Simulation summary

Task: estimate the GGA-PBEsol result for Co₃Al [P4/mmm, no. 123].
Answer: net moment 0.97 μB per atom

Q: What does GGA-PBEsol give for Ir₄Cd₃Si [I4/mmm, no. 139] (remark: without LO-TO splitting)?
A: The top optical phonon is 264 cm⁻¹.

Task: estimate the HSE06 result for HfVSeTe₃ [Pm, no. 6] (lattice fixed to that of HfNbSeTe₃).
Answer: net moment 0.25 μB per atom

Q: What does GGA-PBEsol give for Sr₂CoZnO₂S₂ [P3m1, no. 156] (lattice fixed to that of Sr₂CoZnO₂Se₂)?
A: The largest spin moment on one atom is 2.282 μB.